- conversion of [MoO(OH)₃(H₂O)] to [MoO(H₃SiO₄)(OH)₂(H₂O)₂] by uptake of one H₄SiO₄ molecule in water, ligand, in any protonation state: silicate: LC-ωPBE-D3(BJ)/SMD//B3LYP-D4 with no outer waters (remark: not checked against measurements, and ωB97M-V/SMD's mean absolute error on binding constants is 9.3 log units) logarithm of the equilibrium constant (log_10 K) at 25 °C 0.0